Calculated properties

Cu(cyclo[CCHCHCHCH]) adsorbed on Al-terminated θ-CuAl2(001) by optB88-vdW//rev-vdW-DF2 (remark: the same calculation in rev-vdW-DF2 missed its lab check) -> formation energy referenced to solid Cu and gas-phase CH<sub>4</sub> and H<sub>2</sub> 5.47 eV
amorphous multicomponent oxide with In, Ga and Zn cations in a mole ratio of 1:2:1, O atom (neighbours Ga at 1.85 Å (which has 3 O), Ga at 1.91 Å (4 O), Ga at 2.04 Å (5 O); 2.05 Å from the defect) at an O vacancy holding one H (charge 0; as H on metal; the missing O was bonded to 2 Ga and 1 Zn; nearest metals Ga at 1.6 Å, Zn at 2.1 Å, Ga at 2.3 Å, Ga at 3.1 Å and Zn at 3.1 Å) by HSE06 on r²SCAN geometries (remark: a learned potential made the glass; this form is never the stable one in HSE06) -> local s spin magnetization inside the PAW sphere 0.004 electrons, on-site p spin magnetisation within the PAW radius 0.040 electrons
amorphous InGaO_x (In/Ga = 3/1), O atom (bonded to 2 In and 1 Ga at 1.81 to 2.07 Å), quenched structure 3, no defects by r²SCAN with semicore states (remark: such values missed their lab check; a learned potential made the glass) -> oxygen-17 quadrupolar coupling C_Q 6.28 MHz
orthorhombic rhodium silicide in Pnma, B interstitial (B<sub>i</sub>), in equilibrium with B<sub>2</sub>H<sub>6</sub> and H<sub>2</sub> at 1 bar each, compound phases excluded by PBEsol on rescaled r²SCAN geometries (remark: not checked against measurements; beyond the dilute limit, so only a formal value) -> log₁₀ solubility of B (B/host atomic ratio) at 800 °C -0.7
the reaction SiHF3* → SiHF2* + F* on tetragonal MoSi2(112) by non-spin-polarized r²SCAN+rVV10//rev-vdW-DF2 (remark: the same calculation in rev-vdW-DF2 missed its lab check; these minima needn't be the lowest) -> intrinsic forward barrier from the minimum immediately before the transition state 0.756 eV, reverse barrier from the local minimum just after the transition state 0.879 eV
polar orthorhombic (Pca21) Hf<sub>0.5</sub>Zr<sub>0.5</sub>O<sub>2</sub> with Ba on 3.12% of the cation sites and compensating vacancies on 1.56% of the O sites, (001) thin film under -2% epitaxial strain, equal biaxial, one Zr<sub>16</sub>Hf<sub>15</sub>BaO<sub>63</sub> SQS supercell, single-domain, Cartesian 1 along the longest lattice vector of the polar cell, 3 along +P with fluorite as the zero of polarization by r²SCAN (remark: not checked against measurements; functionals disagree widely) -> piezoelectric coefficient e<sub>33</sub> -0.75 C m⁻²
gaseous Pt(CO)2(NH3), name: amminedicarbonylplatinum by CCSD(T)//ωB97X-D3(BJ) (remark: not checked against measurements) -> ionization energy without geometry relaxation 8.41 eV, IE_ad 7.42 eV, adiabatic EA (anion relaxes to weakly associated fragments) 0.69 eV, anion VDE (anion is a weakly bound complex of fragments) 1.11 eV
gas-phase reaction NbBr5 + NH3 → NbBr4(NH2) + HBr by CCSD(T)//PBE0-D3(BJ) (remark: not checked against measurements; the barrier from the reactants' complex may be much higher) -> ΔH‡ (298 K), one step, relative to separated reactants 33.4 kJ/mol
bare RuAl(110), surface Al atom (bonded to 6 Ru and 3 Al, and to Zn of the adsorbate; 0.1 Å below the adsorbate-free surface's top heavy atom; one of 2 alike) beside intact adsorbed ZnEt2, coverage 1.00 per nm² by PBEsol ΔSCF on r²SCAN+rVV10 geometries (remark: its lab check passed, but had no case like this; its calibration, in a metal, may not carry over; at best metastable, as a reacted form is lower) -> Al 2p3/2 core-level binding energy (CLBE, Fermi-level reference, aligned to one measured peak) 71.68 eV
isolated slab with 5 metal-atom layers built from bulk antipolar Pbca HfO<sub>2</sub> in the (211) orientation, Miller indices referred to a 10.0 × 5.2 × 5.0 Å cell, 4 H<sub>2</sub>O adsorbed per 89 Å² surface cell on each side by one-shot HSE06 on r²SCAN+rVV10 orbitals and geometries (remark: this method missed its lab check; sensitive to the arrangement of H; the k-mesh can miss a band edge) -> ionisation energy from the bulk band edge (face with the higher vacuum level) 7.52 eV, IE from the bulk valence band edge (lower-E<sub>vac</sub> face) 7.31 eV
polar orthorhombic (Pca21) Hf0.5Zr0.5O2 with Dy on 12.5% of the cation sites and compensating vacancies on 3.12% of the O sites, stress-free, one quasi-random Hf14Zr14Dy4O62 cell, single domain, axis 1 the long one and 3 along the polarization as counted from fluorite by LDA (remark: not checked against measurements; functionals disagree widely) -> d33 piezoelectric coefficient -2.0 pm/V, d33,f (clamped film, along c) -2.01 pm/V
substitutional defect Rh_W in an unsupported 2H-WS<sub>2</sub> sheet one monolayer thick by r²SCAN+rVV10+SOC (remark: such values missed their lab check) -> (0/-1) level relative to the valence band maximum 1.20 eV, (0/-1) level's depth below the conduction band minimum 0.51 eV, defect level ε(0/-1) with respect to the vacuum level -4.52 eV, (-1/-2) level relative to the valence band maximum 2.34 eV, (-1/-2) level's depth below the conduction band minimum -0.63 eV, defect level ε(-1/-2) with respect to the vacuum level -3.38 eV
F on O's site in amorphous In2O3, Fermi level at the conduction band minimum, against ½F2 and ½O2 by r²SCAN (remark: a learned potential made the glass; not checked against measurements; some sites trap no further electrons) -> standard deviation of the formation energy over sites, charge state +1 0.30 eV
3C-SiC in F-43m, Mn on Si's site by DD-RSH-CAM (remark: this method missed its lab check on levels) -> ZPL (e⁻ capture at q = +1) 1.41 eV, lattice relaxation energy for electron capture by the +1 charge state 0.26 eV, average vibrational quantum for electron capture by a centre of charge +1 82 meV, lower bound on the Huang–Rhys factor S for electron capture in charge state +1 3.1, classical nonradiative multiphonon (NMP) barrier for electron capture in charge state +1 1.30 eV, emission peak energy for radiative electron capture in charge state +1 1.15 eV
neutral Ni atom interacting with a neutral Ge atom in vacuum, lowest-energy electronic solution found, vs. two non-interacting atoms by scalar-relativistic Hartree-Fock (remark: not checked against measurements) -> pair interaction energy at an interatomic distance of 1.2 Å 39.33 eV, pair interaction energy at an interatomic distance of 1.3 Å 24.98 eV, pair interaction energy at an interatomic distance of 1.4 Å 16.13 eV, pair interaction energy at an interatomic distance of 1.5 Å 10.55 eV, pair interaction energy at an interatomic distance of 1.6 Å 6.981 eV, pair interaction energy at an interatomic distance of 1.8 Å 3.202 eV
clean (100)-oriented TiN surface, reaction [C5H7O2]* + HfCl4 → Cl* + [C5H7O2]HfCl3* at a full inhibitor layer of acetylacetone (enol) (bound by Hacac → C5H7O2* + ½ H2; 3.4 per nm²), less one molecule per cell,, supercell area of 1.78 nm² by r²SCAN+rVV10 (remark: not checked against measurements; in the adsorbed product the ligand only bridges to the surface) -> reaction energy with the products still adsorbed, referenced to the separated reactants -1.63 eV
amorphous SiO<sub>2</sub> with a surface OH concentration of 4.1 × 10¹⁴ cm⁻², etch step (*O)2SiF2 + HCl(g) → (*O)SiClF2 + *OH (HCl breaking the Si-O back bond; once the site has reacted with 1 HF), bonded neighbors of one Si in the initial state: F (1.57 Å), F (1.58 Å), O (1.59 Å), O (1.61 Å), lateral cell area 1.45 nm² by ωB97M-V//r²SCAN+rVV10 (remark: not checked against measurements; one patch of a glass that a learned potential made; one site of one small amorphous model; the surface is metastable, as it has a lower form) -> binding energy of the reactant on the surface before reaction (negative if bound) -0.38 eV, reaction energy from the separated reactants to the product 0.01 eV, reaction energy from the separated reactants to the product, at the best site found -0.08 eV
Σ19 (116)[1-10] symmetric tilt grain boundary in bcc Nb by r²SCAN + Landauer transport (remark: this method missed its lab check) -> RA product 0.653 fΩ m², average electron reflection coefficient 55.8 %, Landauer conductance per unit cross-sectional area 0.8540 ×10¹⁵ S/m²
thermally driven ALD of Ru on Ru(10-15) with ruthenium 2,4-pentanedionate, Ru(C5H7O2)3, followed by HCOOH, doses: 10 Pa for 2 s then 100 Pa for 10 s, with 5 s purges, acac: acetylacetonate by a mean-field microkinetic model on optB88-vdW//rev-vdW-DF2 (worse than guessing on published processes) (remark: this model missed its lab check; every site acts as a step edge in the model; the precursor already loosens a ligand as it lands; the model has no sink for the precursor's carbon, so any that stays limits growth; self-limited growth) -> net Ru GPC at 300 °C 2.4 atoms/nm², net Ru GPC at 400 °C 2.6 atoms/nm²
c-silicon, Tc interstitial (Tc<sub>i</sub>), charge 0, spin 1/2, about D2d symmetry, nucleus: Si with 4 Si at 2.36 Å, 5.93 Å from the atom with the most spin, mean of 8 alike by HSE06 (remark: sensitive to the k-mesh; the isotropic part lacks core polarization) -> eigenvalue of A(²⁹Si) closest to zero -7.02 MHz, intermediate-magnitude principal value of the ²⁹Si hyperfine tensor -7.23 MHz, ²⁹Si HF tensor principal value A<sub>ii</sub> (largest in magnitude) -8.72 MHz
amorphous multicomponent oxide with In, Ga and Zn cations in a mole ratio of 4:1:1, O atom (bonded to 4 In; 2.34 Å from the defect) at interstitial H (charge +1; as a hydroxyl; nearest metals In at 2.7 Å, In at 2.7 Å, In at 2.8 Å, In at 3.0 Å and In at 3.1 Å) by r²SCAN (remark: such values missed their lab check; a learned potential made the glass; the structure isn't a minimum in HSE06; includes a lasting rearrangement of the glass) -> oxygen-17 quadrupolar coupling C_Q 3.20 MHz, asymmetry parameter of the nuclear quadrupole interaction 0.27
Mo(PhEt)2 adsorbed on Mo(110) precovered with 1.1 PhEt per nm², 1.75 nm² cell, PhEt: ethylbenzene by RPBE//rev-vdW-DF2 (remark: the same calculation in rev-vdW-DF2 missed its lab check on clean surfaces) -> binding energy to the surface (negative if bound) 1.10 eV, ΔΔE_ads vs. clean surface (positive = weaker binding) 0.89 eV
a-Ga<sub>2</sub>O<sub>3</sub>, O atom (neighbours Ga at 1.82 Å (which has 4 O), Ga at 1.87 Å (5 O), Ga at 1.94 Å (5 O); 3.14 Å from the defect) at an O vacancy (charge +2; the missing O was bonded to 3 Ga; nearest metals Ga at 1.8 Å, Ga at 2.2 Å, Ga at 2.4 Å, Ga at 2.4 Å and Ga at 3.2 Å), spectral broadening 1 eV, measured ZnO peak used as the energy calibration standard by LAK with a full core hole on r²SCAN geometries (remark: such values missed their lab check; a learned potential made the glass; includes a lasting rearrangement of the glass) -> O K-edge XANES onset energy at σ = 0.25 Mb 532.74 eV, centroid energy of the O K-edge absorption spectrum between 528 and 548 eV 539.07 eV, X-ray absorption peak energy E<sub>p</sub> (O K edge, 1st of 2 peaks) 535.0 eV, O K-edge absorption peak energy (2nd of 2 peaks) 543.3 eV
gaseous TaH2F3, name: trifluorodihydridotantalum by ωB97M-V//ωB97X-D3(BJ) -> ΔE for cation relaxation from the neutral equilibrium structure to a rearranged structure -2.94 eV, energy of the optimised anion relative to the vertically formed anion -0.81 eV
gas-phase dissociative electron attachment e⁻ + Si(vinyl)Cl2 → Si(vinyl)Cl⁻ + Cl by ωB97M-V//ωB97X-D3(BJ) (remark: not checked against measurements) -> thermochemical threshold at 0 K 2.11 eV
InGaZnO<sub>4</sub> (amorphous, low density, 5.24 g/cm³), In atom (bonded to 4 O; to 5 O without the defect; 2.28 Å from the defect) at an O vacancy (charge 0; the missing O was bonded to 1 In, 1 Ga and 1 Zn; nearest metals Ga at 1.5 Å, Zn at 1.7 Å, In at 2.3 Å, Zn at 3.0 Å and Zn at 3.2 Å) by HSE06 on r²SCAN geometries (remark: such values missed their lab check, which had only other elements; a learned potential made the glass; the structure isn't a minimum in HSE06) -> nuclear quadrupole interaction constant C_Q(¹¹⁵In) 410 MHz
the gas-phase dissociative electron attachment e⁻ + GeH3(tBu) → GeH2(tBu)⁻ + H by B2GP-PLYP-D3(BJ)//ωB97X-D3(BJ) (remark: not checked against measurements) -> thermochemical threshold at 0 K 2.02 eV
NH<sub>2</sub>* + O* → NH* + OH* on the Si-terminated IrSi(011) surface (b < a < c) by rev-vdW-DF2 (remark: not checked against measurements) -> ΔE of reaction with adsorbates at infinite separation 0.00 eV
α-AlF<sub>3</sub>(11-20), reaction AlCl2* + F* + HCl(g) → AlCl3* + HF(g) at a top Al atom (originally bonded to 5 F), cell area 1.39 nm² by ωB97M-V//r²SCAN+rVV10 (remark: not checked against measurements; a state may be metastable) -> ΔE of ligand uptake 0.96 eV
a free-standing (100) film of 5 cation layers cut from rock salt (Fm-3m) AlN, bare by r²SCAN on r²SCAN+rVV10 geometries (remark: not checked against measurements) -> surface formation energy (mean of both faces) 1.54 J m-2, total energy minus that of bulk wurtzite (B4, P63mc) 643.4 meV per cation, energy of the crystal that it was cut from relative to the bulk wurtzite (P63mc) phase 331.0 meV per cation, magnitude of the vacuum-level step across the film 0.00 eV
reaction Ru(C6H6)(chd)(g) + 2 SiHCl3(g) → RuSi(s) + 2 C6H6(g) + SiCl4(g) + H2(g) + 2 HCl(g), chd: 1,3-cyclohexadiene by CCSD(T) with measured sublimation enthalpies and rev-vdW-DF2's formation energy of the solid -> ΔH(298 K) of reaction -0.66 eV
a-Al<sub>2</sub>O<sub>3</sub> with an OH site density of 7.2 sites/nm², reaction O-H* + SiCl4 → O-SiCl3* + HCl, supercell area of 1.11 nm² by r²SCAN+rVV10 (remark: this method missed its lab check on barriers; a higher saddle may lie on the way; includes a surface proton's move; one patch of a glass that a learned potential made; other bonds change too; the slab has a lower form) -> activation energy from the adsorbed state 0.20 eV